Calculated properties

We ran HSE06 on monoclinic Ba2Ag2S3 [C2/m, #12] and found that its computed band gap is 2.15 eV.
We ran r²SCAN on monoclinic Ta2MnPd8 [C2/m, #12] and found that its states at the Fermi level per eV per atom of its element (Ta 5d) is 1.03, its states at the Fermi level per eV per atom of its element (Mn 3d) is 0.20 and its states at the Fermi level per eV per atom of its element (Pd 4d) is 0.28.